Computed values

According to DFT (LDA), a neutral Cl vacancy in Rb2SbCl6 [Fm-3m] (36-atom cell, from the pure elements) (remark: doubtful: it includes the strain energy of another functional's geometry) has a formation enthalpy of 1.29 eV.

According to DFT (LDA), a free-standing 2D crystal of monoclinic PdTaNbS$_6$ [Cm, #8] (1 ML) has a formation energy from the elements of -1.01 eV/atom.

According to DFT-PBEsol, the orthorhombic SnSiO$_4$(010) surface [Cmmm, #65] (d$_{slab}$ = 12.9 Å) has an E$_{vac}$ − E$_{VBM}$ of 7.32 eV.

At the DFT-PBE level, the (001) surface of PtCo2Si6 [Immm] (17.3 Å film) shows a surface energy σ of 1.71 J m⁻².